Computed values

[BKS (force field)] beta-cristobalite SiO2 (No. 122), -4.5% biaxial strain in the (110) plane: E_strain = 13.40 meV per atom, ⟨σ∥⟩ (tension positive) = -2.845 GPa
[PET-OMat-S (machine-learned potential)] B2 RuAl (Pm-3m), -2.25% biaxial strain in the (111) plane, other dimensions held: E_strain = 21.44 meV per atom, ⟨σ∥⟩ (tension positive) = -11.93 GPa